Computed values

compound  method  remark  thermochemical threshold energy at 0 K [eV]
gas-phase electron–ZrF4(C2H4) collision process yielding the ZrF3(C2H4)⁺ fragment ion, a neutral F atom and 2 free electrons  PBE0-D3(BJ)//ωB97X-D3(BJ)  not checked against measurements  12.93